Calculated properties

| formula | space group | system | method | remark | total-energy difference E − E(ordered P2/m) [meV atom⁻¹] |
|---|---|---|---|---|---|
| LaP4ScY2 | No. 74 | Imma-ordered, unlike-pair fraction 62% | SG4 | doubtful: it includes the strain energy of another functional's geometry | 11.97 |
| AsAuSe2Y4 | No. 74 | - | BEEF-vdW | doubtful: it includes the strain energy of another functional's geometry | 27.02 |
| Co3Ni2RuSi4 | No. 25 | - | OFR2 | doubtful: it includes the strain energy of another functional's geometry | -14.02 |
| ordered Ba0.5Sr0.25Ca0.25S | No. 65 | - | r2SCAN meta-GGA | - | 41.20 |
| Ga2SeS | R3m | R3m order with 33% unlike pairs | MACE-MPA-0+D3(BJ) (machine-learned potential) | - | 9.761 |
| ZrSnPt2Se8 | Pm | - | PET-OMat-S (machine-learned potential) | doubtful: it includes the strain energy of another functional's geometry | -22.84 |
| AgInSn2Te4 | No. 74 | Imma-ordered, unlike-pair fraction 62% | DFT-LDA | doubtful: it includes the strain energy of another functional's geometry | 31.97 |
| ScSe4Tl2Y | No. 2 | ordered variant in P-1 | SOGGA11 | doubtful: it includes the strain energy of another functional's geometry | -2.171 |
| ordered CrTa0.5Nb0.5C2 | No. 74 | Imma-ordered, unlike-pair fraction 62% | HISS | not the ground state; doubtful: it includes the strain energy of another functional's geometry | 18.58 |
| CoPtSe4 | No. 12 | - | r2SCAN meta-GGA | doubtful: it includes the strain energy of another functional's geometry | -0.734 |
| HgPbSn2Te4 | No. 74 | Imma-ordered, unlike-pair fraction 46% | PET-OMat-S (machine-learned potential) | - | -0.001 |
| Cd2SrTe4Y | No. 65 | - | HSE06 hybrid DFT | doubtful: it includes the strain energy of another functional's geometry | -69.65 |